{"formula": "indium zinc oxide (amorphous, 5 In per 1 Zn)", "case": "In atom (bonded to 5 O at 2.03 to 2.29 Å), defect-free, quenched sample 3", "xc": "r²SCAN", "remark": "such values missed their lab check, which had only other elements; a learned potential made the glass", "C_Q (e²qQ/h) of ¹¹⁵In [MHz]": -407, "η (EFG)": 0.53}